DFT results

Task: estimate the r2SCAN+rVV10 result for BaCa2Pb4S7 (C2/m).
Answer: magnetization M 0.00 μB per atom

Q: What does r²SCAN give for KSc20As16Te8 (P-3m1)?
A: The B0 is 31 GPa.

Q: What does r²SCAN give for NiHg2 (I4/mmm)?
A: The average volume per atom is 17.8 Å³/atom.

Task: estimate the r2SCAN+rVV10 result for CaCdSe2 (R-3m).
Answer: mass density 5.32 g/cm3, energy relative to the most stable decomposition products 56 meV/atom and atomization energy per atom 3.71 eV atom⁻¹

Task: estimate the r²SCAN result for GeN5Sc7 (P4mm) (treated as non-magnetic).
Answer: formation energy from the elements -1.63 eV atom⁻¹

Task: estimate the r²SCAN result for Bi11CaCu12GdS36Sr11 (Pm).
Answer: B0 52 GPa

Task: estimate the r2SCANh result for Al13Ga2La15O48Pb2 (R3).
Answer: theoretical band-gap energy (incl. SOC) 4.57 eV, mass density 6.96 g/cm3 and energy relative to the most stable decomposition products 37 meV/atom

Q: What does r²SCAN give for As2Cs3PZn3 (Cmcm)?
A: The average volume per atom is 29.9 Å³/atom.